DFT results

Compound, Symmetry, System, Method, Remark, Result
SrZn2O3, #71, -, HSE06, -, calculated direct gap Eg^dir 3.65 eV
POBr2F, #14, (10-2) facet, r²SCAN+rVV10, perhaps lowered by a distortion, surface energy γ 0.14 J m⁻²